First-principles data

derived from HSE06, and from the study of self-trapping (r2SCAN, with the carrier's self-interaction removed), with any spin-orbit correction predicts that Ge1 Na1 O5 Rb1 Ti1 (Aem2, no. 39) has a theoretical band gap (including any spin-orbit correction) minus the self-trapped electron level depth of 2.57 eV. the study of doping limits (r2SCAN+rVV10, against HSE06's band edges) gives Mg10 Sb2 Te7 (I-4m2, no. 119) an n-type doping limit (E_CBM − E_F) of 0.34 eV, a p-type doping limit relative to the valence band maximum of 0.32 eV and a minimum of the electron and hole doping limits of 0.32 eV. r2SCAN+rVV10 predicts that Sb1 Ti6 Zn1 (P-6m2, no. 187) has a formation enthalpy of -0.27 eV/atom. HSE predicts that Be1 O4 W1 (Pm-3n, no. 223) has a magnetic moment per atom of 0.00 μB per atom.